When Sr2SnO4 (P21/c) (+0.8% uniaxial strain along [010]) is calculated with SevenNet-0 (machine-learned potential), the volume per atom is 17.2 A^3/atom. When BaGe3O4 (P-62c, no. 190) is calculated with PBEsol, the volume per atom is 16.6 A^3/atom. We ran SevenNet-0 (machine-learned potential) on Nb5W4Co (P4/mmm) (remark: not the ground state) and found that its volume per atom is 16.6 A^3/atom. When Ni3In2Se2 shandite (+2% biaxial strain in the (0001) plane) is calculated with MACE-MPA-0 (machine-learned potential), the volume per atom is 18.1 A^3/atom. When Lu2S2Te (P-3m1, no. 164) is calculated with r2SCAN, the volume per atom is 25.2 A^3/atom. When RhTeBr (P3m1, no. 156) is calculated with r2SCAN+rVV10, the volume per atom is 25.2 A^3/atom. We ran PBEsol on CoRu5Sn6 (C2/m, no. 12) (-1.2% biaxial strain in the (001) plane) and found that its volume per atom is 18.7 A^3/atom. We ran EAM (force field) on Cu4FeAl5 (P4/mmm, no. 123) and found that its volume per atom is 13.9 A^3/atom.